DFT results

| Compound | Case | Functional | Remark | ¹¹⁵In NQCC (C_Q) [MHz] |
|---|---|---|---|---|
| amorphous In-Zn-O with In:Zn = 5:1 | In atom (bonded to 5 O; 3.44 Å from the defect) at an O vacancy (charge +2; the missing O was bonded to 3 In; nearest metals In at 2.5 Å, In at 2.6 Å, In at 2.6 Å, In at 3.4 Å and In at 3.4 Å) | LAK on r²SCAN geometries | such values missed their lab check, which had only other elements; a learned potential made the glass | -287 |